{"formula": "ordered WSi0.5Ge1.5", "sg": "C2", "xc": "DFT (r2SCAN)", "mean W-site bond distance (CN = 10) [angstrom]": 2.701}